Computed values

Q: What does r2SCAN meta-GGA give for orthorhombic Nb₆MoMn (Fmmm, #69)?
A: The lattice parameter along the a axis is 6.396 Å, the b is 6.402 Å, the c is 13.07 Å, the density ρ is 8.792 g cm⁻³ and the mean nearest-neighbour distance is 2.766 Å.